monoclinic Ag4 Se5 Sn2 [C2/m], Bi incorporated on the Sn sublattice, 1-in-6 replacement by PET-OMAD-S (machine-learned potential) → ΔE_sub 0.07 eV
tetragonal La2 Mo1 O6 [I41/acd], Cu incorporated on the Mo sublattice, 1-in-4 replacement by r²SCAN → ΔE_sub 11.58 eV
Hf5TiN6 [P-6m2], V substituting for Ti, 1 in 4 by r²SCAN → ΔE_sub 1.80 eV
MgLa2Al7 [P-4m2], Cd substituting for Al (site 1 of 5), 1 in 28 by r²SCAN → ΔE_sub -0.14 eV
α-Ti [P63/mmc], Ir substituting for Ti, 1 in 36 by optPBE-vdW → ΔE_sub -1.25 eV
rhombohedral ordered Ge0.5Si5.5C [R3m], N incorporated on the C sublattice (site 1 of 2), 1-in-6 replacement by r²SCAN → ΔE_sub -1.31 eV
B2 IrAl [Pm-3m], Ni incorporated on the Ir sublattice, 1-in-16 replacement by LDA (remark: doubtful: it includes the strain energy of another functional's geometry) → ΔE_sub 0.68 eV
tetragonal O6 Pt1 Sr2 Ti1 [I4/m], Ga incorporated on the Pt sublattice, 1-in-4 replacement by r²SCAN → ΔE_sub -3.12 eV
delafossite LaCuO2 [R-3m], Gd incorporated on the La sublattice, 1-in-13 replacement by PBEsol → ΔE_sub -0.02 eV
tetragonal Mg1 Sn1 Ti2 [P4/mmm], Au incorporated on the Mg sublattice, 1-in-8 replacement by r2SCAN+rVV10 → ΔE_sub -0.71 eV
orthorhombic Si3 Ta5 [Fmmm], Al incorporated on the Si sublattice (10-fold site), 1-in-12 replacement by PET-OMAD-S (machine-learned potential) → ΔE_sub 0.96 eV
hexagonal Ir2 Sn3 Ti3 [P-62m], Hf incorporated on the Ti sublattice, 1-in-9 replacement by MACE-MPA-0 (machine-learned potential) → ΔE_sub -0.12 eV
NbW3Se7Te [P3m1], P substituting for Se (site 4 of 7), 1 in 21 by rVV10 → ΔE_sub 1.28 eV
monoclinic Cr1 F5 Sr1 [C2/c], O incorporated on the F sublattice (site 3 of 3), 1-in-20 replacement by PBEsol → ΔE_sub 2.17 eV
orthorhombic Al1 As6 Ga1 In4 [C222], Cd incorporated on the In sublattice (site 1 of 2), 1-in-8 replacement by HSE06 (remark: doubtful: it includes the strain energy of another functional's geometry) → ΔE_sub 1.15 eV
Cu3AsS4 [I-42m], Se substituting for As, 1 in 4 by PBEsol → ΔE_sub 1.27 eV
trigonal Ag3 C6 Fe1 N6 [P-31m], P incorporated on the C sublattice, 1-in-12 replacement by MACE-MPA-0 (machine-learned potential) → ΔE_sub 0.23 eV
tetragonal Au2 La1 Zn2 [I4/mmm], In incorporated on the Zn sublattice, 1-in-10 replacement by HSE06 → ΔE_sub -0.11 eV
Hf2V3Fe [R-3m], Ta substituting for Hf, 1 in 8 by PBEsol → ΔE_sub -0.14 eV
orthorhombic ordered In0.5Ga0.5P0.5As0.5 [Pmm2], S incorporated on the P sublattice (next to 2 Ga and 2 In), 1-in-8 replacement by HSE06 (remark: doubtful: it includes the strain energy of another functional's geometry) → ΔE_sub 0.58 eV
zinc-blende MgSe [F-43m], Mo incorporated on the Mg sublattice, 1-in-27 replacement by AM05 (remark: doubtful: it includes the strain energy of another functional's geometry) → ΔE_sub 5.19 eV
LiCuAl2Se4 [I-4], Pb substituting for Li, 1 in 8 by r²SCAN (remark: doubtful) → ΔE_sub 4.40 eV
monoclinic Nb1 Si8 Ta2 W1 [P2/m], Hf incorporated on the Ta sublattice (site 2 of 2), 1-in-8 replacement by r2SCAN+D3(BJ)+SOC (remark: doubtful: it includes the strain energy of another functional's geometry) → ΔE_sub 0.50 eV
trigonal As3 B6 P1 Sb2 [P3m1], Si incorporated on the As sublattice (site 1 of 3), 1-in-12 replacement by PBEsol → ΔE_sub 0.46 eV
cubic Au1 In2 [Fm-3m], Hg incorporated on the In sublattice, 1-in-16 replacement by r²SCAN → ΔE_sub 0.50 eV
famatinite-type In0.25Ga0.75P, Cd incorporated on the In sublattice, 1-in-4 replacement by PBEsol → ΔE_sub 0.94 eV
hexagonal La3 Ni1 Sn1 [P63/mmc], Pb incorporated on the Sn sublattice, 1-in-6 replacement by r2SCAN+SOC (remark: doubtful: it includes the strain energy of another functional's geometry) → ΔE_sub 0.11 eV
trigonal Bi4 Ge1 Te7 [P-3m1], Sr incorporated on the Bi sublattice (site 2 of 2), 1-in-16 replacement by MACE-MPA-0 (machine-learned potential) (remark: doubtful: it includes the strain energy of another functional's geometry) → ΔE_sub -2.30 eV
tetragonal Cu1 Ga2 Sc1 [P4/mmm], Zr incorporated on the Sc sublattice, 1-in-8 replacement by PBEsol → ΔE_sub -0.16 eV
2H-NbSe2, Sb incorporated on the Se sublattice, 1-in-36 replacement by rev-vdW-DF2 (remark: doubtful: it includes the strain energy of another functional's geometry) → ΔE_sub 1.85 eV
ilmenite NiTiO3, F incorporated on the O sublattice, 1-in-24 replacement by HSE06 (remark: not the ground state; doubtful: it includes the strain energy of another functional's geometry) → ΔE_sub 0.47 eV
monoclinic Cr3 Hf1 [C2/m], Sc incorporated on the Hf sublattice (16-fold site), 1-in-9 replacement by PET-OMat-S (machine-learned potential) → ΔE_sub 0.70 eV